Simulation summary

r²SCAN gives 3C-germanium carbide (under uniaxial strain of +3.6% in the [111] direction, other dimensions fixed) an energy relative to the unstrained structure of 20.84 meV per atom and an applied uniaxial stress (σ > 0 for tension) of 15.01 GPa.
WC predicts that ZnY$_6$SiN$_8$ [Pm] has an atomic volume of 15.6 Å³ per atom.
GGA-PBEsol predicts that Cd$_2$BeS$_2$Se [Imm2] has a static relative permittivity of 9.7.
HSE06@PBE gives InGa$_2$AlO$_6$ (indium gallium aluminum oxide) [R3] (R3 configuration, 50% heteroatomic pairs) a computed electronic band gap of 3.91 eV.